Calculated properties

[EAM (force field)] AgCu3 (P4/nmm): lowest zone-center optical phonon frequency (negative if imaginary) = 59.78 cm-1
[MACE-MPA-0 (machine-learned potential)] Pt₂NbHfGe₂ (#31): volume = 16.5 Å3/atom
[DFT-r2SCAN] Rh₅Mg₄Ge(1 1 0) surface (#123), 6.5 Å thick: vacuum work function = 4.38 eV
[TM] Sn₂Au₃(0 1 0) surface (#43), 10.4 Å thick (remark: doubtful: it includes the strain energy of another functional's geometry): specific surface energy = 0.73 J m-2
[DFT-r2SCAN] Ag₃CuGe₂S₆ (#1): ρ = 4.757 g/cm³, mean nearest-neighbour distance = 2.291 Å, a-axis length = 6.523 Å, lattice parameter b = 6.674 Å, unit-cell edge length c = 6.862 Å, mean separation ⟨d⟩ between copper and its 4 closest neighbors = 2.301 Å
[mBEEF] RhBaO₆I(11-20) surface (#149), 10.5 Å thick (remark: doubtful: it includes the strain energy of another functional's geometry): specific surface energy = 0.93 J m-2
[DFT-r2SCAN] PtHfSi (#11): a-axis length = 6.558 Å, lattice parameter b = 3.915 Å, unit-cell edge length c = 11.24 Å, ρ = 13.86 g/cm³, mean nearest-neighbour distance = 2.548 Å, conventional unit cell angle β = 90.17 degrees
[DFT-HSE06] TbLiSe₂(11-20) surface (#166), 4.0 Å thick: maximum spin magnetic moment on a single atom = 5.923 μ_B
[PET-OMat-S (machine-learned potential)] Ga₄InP₂As₃(1 0 0) surface (#119), 6.0 Å thick: specific surface energy = 0.62 J m-2
[DFT-r2SCAN] VCa₂O₃ (#71), Cl-for-O substitution (Cl_O) (site 1 of 2), 1 of 24 replaced: calculated largest energy gap near the Fermi level = 0.884 eV, calculated E_gap (HOMO-LUMO) = 0.884 eV
[DFT-PBEsol] L12 GaPu₃ (remark: not the ground state): magnetic moment = 4.04 μB/atom
[DFT-r2SCAN] PbNiF₆(10-10) surface (#148), 4.5 Å thick: valence band maximum below the vacuum level = 7.97 eV
[DFT-PBEsol] Cd₂Si₂P₃As (#5): conduction-band effective mass = 0.33 m0
[DFT-HSE06] InSrClBr₂ (#11), neutral In-on-Br antisite defect (In_Br) (4-fold site), 30-atom cell, μ_i = μ_i(pure element) (remark: doubtful: the cell, or its vacuum, may be too small for this result): energy of formation = 3.56 eV
[DFT-HSE06] IrFe₃(1 0 0) surface (#59), 6.0 Å thick (remark: doubtful): D(E) averaged from about 0.2 eV below to about 0.2 eV above E_F = 0.341 states/eV per atom
[DFT-r2SCAN] Ga₂Rh₃Ca (#191), Pb-for-Ga substitution (Pb_Ga), 1 of 12 replaced: a-axis length = 5.635 Å, unit-cell edge length c = 3.802 Å, mean distance between the dopant and its 6 nearest neighbours = 2.631 Å, volume change per atom = 1.980 %